Computed values

With ωB97M-V without VV10//ωB97X-D3(BJ), we obtain for gaseous Nb(O)H2 (name: dihydridooxoniobium) a molecular dipole moment of 3.96 D.

With ωB97M-V without VV10//ωB97X-D3(BJ), we obtain for gaseous Ga(acac) (name: (acetylacetonato)gallium) a molecular dipole moment of 3.05 D.

Calculations on gaseous TiCl3(OPh) with PBE0-D3(BJ) yield a dipole moment μ of 3.37 D, a HOMO eigenvalue of -7.38 eV, a computed ε_LUMO − ε_HOMO of 4.32 eV, a zero point energy of 261.0 kJ mol⁻¹, a standard molar entropy at 298 K of 476 J/(mol K) and a harmonic wavenumber of the strongest infrared band of 1306 cm^-1.

With ωB97M-V without VV10//ωB97X-D3(BJ), we obtain for gaseous GeCl2(NH3) (name: amminedichlorogermanium) a molecular dipole moment of 5.49 D.

With ωB97X-D3(BJ), we obtain for gaseous RuH(O)3(OSi(OSiH3)3) (remark: a species has a lower, rearranged form) a molecular dipole moment of 2.24 D.

Calculations on gaseous Si(NMe2) with PBE0-D3(BJ) yield a dipole moment μ of 2.33 D, a HOMO eigenvalue of -4.52 eV, a computed ε_LUMO − ε_HOMO of 2.93 eV, a zero point energy of 216.7 kJ mol⁻¹, a standard molar entropy at 298 K of 303 J/(mol K) and a harmonic wavenumber of the strongest infrared band of 3010 cm^-1.

Calculations on gaseous NbF5(AsH3) (name: (arsine)pentafluoroniobium) with ωB97M-V without VV10//ωB97X-D3(BJ) yield a molecular dipole moment of 3.73 D.

Calculations on the cobalt–bismuth neutral-atom pair in isolation (lowest electronic state found, positive if the Bi end is positive) with scalar-relativistic r²SCAN yield a permanent dipole moment (PDM) at R = 1.4 Å of 0.52 D, a permanent dipole moment (PDM) at R = 1.5 Å of -0.12 D, a permanent dipole moment (PDM) at R = 1.6 Å of -0.39 D, a permanent dipole moment (PDM) at R = 1.8 Å of -1.00 D, a permanent dipole moment (PDM) at R = 2 Å of -1.32 D and a permanent dipole moment (PDM) at R = 2.2 Å of -2.23 D.

With ωB97X-D3(BJ), we obtain for gaseous Si(OCH3)2(CH2CH2CH3)(OSiH2OSiH2OCH3) a molecular dipole moment of 1.02 D.

Calculations on gaseous Hf(GeH3)Cl3 with PBE0-D3(BJ) yield a dipole moment μ of 0.73 D, a HOMO eigenvalue of -7.76 eV, a computed ε_LUMO − ε_HOMO of 5.36 eV, a zero point energy of 68.2 kJ mol⁻¹, a standard molar entropy at 298 K of 421 J/(mol K) and a harmonic wavenumber of the strongest infrared band of 773 cm^-1.

With scalar-relativistic r²SCAN, we obtain for an isolated pair of neutral Ti and Ta atoms (lowest electronic state found, positive if the Ta end is positive) a permanent dipole moment (PDM) at R = 1.3 Å of -0.52 D, a permanent dipole moment (PDM) at R = 1.4 Å of -0.70 D, a permanent dipole moment (PDM) at R = 1.5 Å of -3.09 D, a permanent dipole moment (PDM) at R = 1.6 Å of -2.96 D, a permanent dipole moment (PDM) at R = 1.8 Å of -2.61 D and a permanent dipole moment (PDM) at R = 2 Å of -2.52 D.

Calculations on the helium–mercury neutral-atom pair in isolation (lowest electronic state found, positive if the Hg end is positive) with scalar-relativistic r²SCAN yield a permanent dipole moment (PDM) at R = 1.4 Å of -3.23 D, a permanent dipole moment (PDM) at R = 1.5 Å of -2.84 D, a permanent dipole moment (PDM) at R = 1.6 Å of -2.47 D, a permanent dipole moment (PDM) at R = 1.8 Å of -1.81 D, a permanent dipole moment (PDM) at R = 2 Å of -1.28 D and a permanent dipole moment (PDM) at R = 2.2 Å of -0.89 D.

Calculations on the manganese–ruthenium neutral-atom pair in isolation (lowest electronic state found, positive if the Ru end is positive) with scalar-relativistic r²SCAN yield a permanent dipole moment (PDM) at R = 1.2 Å of -0.25 D, a permanent dipole moment (PDM) at R = 1.3 Å of -0.22 D, a permanent dipole moment (PDM) at R = 1.4 Å of -0.29 D, a permanent dipole moment (PDM) at R = 1.5 Å of -0.11 D, a permanent dipole moment (PDM) at R = 1.6 Å of 0.36 D and a permanent dipole moment (PDM) at R = 1.8 Å of 0.33 D.

With ωB97X-D3(BJ), we obtain for gaseous W(OSiH2OSiH2OSiH2F)F5 a molecular dipole moment of 3.27 D.

With PBE0-D3(BJ), we obtain for gaseous Hf(tBu)(NMe2)3 a dipole moment μ of 1.78 D, a HOMO eigenvalue of -5.70 eV, a computed ε_LUMO − ε_HOMO of 5.38 eV, a zero point energy of 955.3 kJ mol⁻¹, a standard molar entropy at 298 K of 640 J/(mol K) and a harmonic wavenumber of the strongest infrared band of 2966 cm^-1.

With ωB97M-V without VV10//ωB97X-D3(BJ), we obtain for gaseous HfCp(NH2) (name: amido(cyclopentadienyl)hafnium) (remark: spin-contaminated) a molecular dipole moment of 0.54 D.

With scalar-relativistic r²SCAN, we obtain for the rhodium–lanthanum neutral-atom pair in isolation (lowest electronic state found, positive if the La end is positive) a permanent dipole moment (PDM) at R = 1.4 Å of 4.64 D, a permanent dipole moment (PDM) at R = 1.5 Å of 3.98 D, a permanent dipole moment (PDM) at R = 1.6 Å of 3.55 D, a permanent dipole moment (PDM) at R = 1.8 Å of 3.36 D and a permanent dipole moment (PDM) at R = 2 Å of 3.72 D.

With scalar-relativistic r²SCAN, we obtain for the xenon–platinum neutral-atom pair in isolation (lowest electronic state found, positive if the Pt end is positive) a permanent dipole moment (PDM) at R = 1.5 Å of 0.99 D, a permanent dipole moment (PDM) at R = 1.6 Å of 0.96 D, a permanent dipole moment (PDM) at R = 1.8 Å of 0.55 D, a permanent dipole moment (PDM) at R = 2 Å of -0.07 D, a permanent dipole moment (PDM) at R = 2.2 Å of -0.66 D and a permanent dipole moment (PDM) at R = 2.4 Å of -1.08 D.

With scalar-relativistic r²SCAN, we obtain for the iron–thallium neutral-atom pair in isolation (lowest electronic state found, positive if the Tl end is positive) a permanent dipole moment (PDM) at R = 1.4 Å of -0.92 D, a permanent dipole moment (PDM) at R = 1.5 Å of -0.65 D, a permanent dipole moment (PDM) at R = 1.6 Å of -0.10 D, a permanent dipole moment (PDM) at R = 1.8 Å of -0.16 D, a permanent dipole moment (PDM) at R = 2 Å of 0.29 D and a permanent dipole moment (PDM) at R = 2.2 Å of 0.03 D.

With ωB97M-V without VV10//ωB97X-D3(BJ), we obtain for gaseous [TaCl5]2 (name: tantalum pentachloride dimer) a molecular dipole moment of 0.01 D.

Calculations on gaseous Pd(O2CH) (name: (formato)palladium) with ωB97M-V without VV10//ωB97X-D3(BJ) yield a molecular dipole moment of 2.75 D.

With scalar-relativistic r²SCAN, we obtain for the silicon–gallium neutral-atom pair in isolation (lowest electronic state found, positive if the Ga end is positive) a permanent dipole moment (PDM) at R = 1.8 Å of 1.14 D, a permanent dipole moment (PDM) at R = 2 Å of 0.55 D and a permanent dipole moment (PDM) at R = 2.2 Å of 0.80 D.

With ωB97X-D3(BJ), we obtain for gaseous TaH(CH3)3Cl a molecular dipole moment of 1.07 D.

With scalar-relativistic r²SCAN, we obtain for the neon–cadmium neutral-atom pair in isolation (lowest electronic state found, positive if the Cd end is positive) a permanent dipole moment (PDM) at R = 1.8 Å of -2.69 D, a permanent dipole moment (PDM) at R = 2 Å of -2.07 D, a permanent dipole moment (PDM) at R = 2.2 Å of -1.54 D, a permanent dipole moment (PDM) at R = 2.4 Å of -1.11 D, a permanent dipole moment (PDM) at R = 2.6 Å of -0.77 D and a permanent dipole moment (PDM) at R = 2.8 Å of -0.53 D.

Calculations on gaseous TiCl4(NCMe) (name: (acetonitrile)tetrachlorotitanium) with ωB97M-V without VV10//ωB97X-D3(BJ) yield a molecular dipole moment of 8.17 D.

With scalar-relativistic r²SCAN, we obtain for the fluorine–aluminum neutral-atom pair in isolation (lowest electronic state found, positive if the Al end is positive) a permanent dipole moment (PDM) at R = 0.1 Å of 1.94 D, a permanent dipole moment (PDM) at R = 0.125 Å of -0.78 D, a permanent dipole moment (PDM) at R = 0.15 Å of -1.24 D, a permanent dipole moment (PDM) at R = 0.2 Å of -1.42 D, a permanent dipole moment (PDM) at R = 0.25 Å of -1.58 D and a permanent dipole moment (PDM) at R = 0.3 Å of -2.58 D.

Calculations on gaseous BMe2(OSiMe3) with PBE0-D3(BJ) yield a dipole moment μ of 1.04 D, a HOMO eigenvalue of -7.65 eV, a computed ε_LUMO − ε_HOMO of 7.36 eV, a zero point energy of 507.0 kJ mol⁻¹, a standard molar entropy at 298 K of 473 J/(mol K) and a harmonic wavenumber of the strongest infrared band of 1375 cm^-1.

With ωB97M-V without VV10//ωB97X-D3(BJ), we obtain for gaseous InF2(OH) (name: difluoro(hydroxo)indium) a molecular dipole moment of 2.12 D.

Calculations on gaseous InCl2(dmp) (dmp: 3-dimethylaminopropyl) with PBE0-D3(BJ) yield a dipole moment μ of 6.46 D, a HOMO eigenvalue of -7.42 eV, a computed ε_LUMO − ε_HOMO of 6.65 eV, a zero point energy of 449.2 kJ mol⁻¹, a standard molar entropy at 298 K of 466 J/(mol K) and a harmonic wavenumber of the strongest infrared band of 3022 cm^-1.

With PBE0-D3(BJ), we obtain for gaseous [MoCl5]2 (remark: a ground state's spin is unsure) a dipole moment μ of 0.00 D, a HOMO eigenvalue of -7.94 eV, a computed ε_LUMO − ε_HOMO of 2.48 eV, a zero point energy of 38.8 kJ mol⁻¹, a standard molar entropy at 298 K of 607 J/(mol K) and a harmonic wavenumber of the strongest infrared band of 407 cm^-1.

Calculations on gaseous AlFI (name: fluoroiodoaluminium) with ωB97M-V without VV10//ωB97X-D3(BJ) yield a molecular dipole moment of 1.69 D.

With ωB97M-V without VV10//ωB97X-D3(BJ), we obtain for gaseous Al(EtCp)Me (name: (ethylcyclopentadienyl)(methyl)aluminium) a molecular dipole moment of 1.23 D.